First-principles data

Task: estimate the SevenNet-0+D3(BJ) (machine-learned potential) result for beta-antimony(III) telluride [C2/m].
Answer: E_form -0.10 eV per atom
In the lab, Sb2Te3 (rhombohedral, R-3m) shows a formation enthalpy of -56.5 kJ/mol (298 K).

Q: What does PBE+D3(BJ) give for AsSb3Se3Te3 [Cm]?
A: The calculated Eg is 0.26 eV.